First-principles data

r²SCAN predicts that Cu6ScO8Cl (space group Fm-3m) has a net magnetization of 0.13 T and a spin polarization at EF of 99 %.
r²SCAN+rVV10 predicts that monoclinic CsPbNpTe3 (space group P2_1/m) has an average volume per atom of 42.3 Å3/atom.
r²SCAN gives hexagonal Sc2TiAl3 (space group P6_3/mmc) an average Bader volume per Sc atom of 13.1 Å³, an average Bader volume per Ti atom of 15.8 Å³ and an average Bader volume per Al atom of 23.7 Å³.
r²SCAN gives HfTiFe2 (space group P4/mmm) an absolute value of the nuclear quadrupole coupling constant of titanium of 0.616 MHz, a Ti NQR frequency ν_NQR (highest line) of 0.132 MHz and an EFG tensor eigenvalue Vzz for Fe of -0.04 ×10²¹ V/m².